With HSE06-D3(BJ)//r2SCAN+rVV10, we obtain for the reaction Si3H8(g) → SiH(SiH3)2* + H* (dissociative adsorption) at neighbouring atoms of two dimers in one row (bare Si and bare Si) on H-terminated Si(001)-(2×1) except at the reaction site (2.36 nm² simulation cell) (remark: not checked against measurements) an adsorption energy before reaction (negative if bound) of -0.74 eV and a reaction energy (from the separated reactants to the product) of -3.04 eV.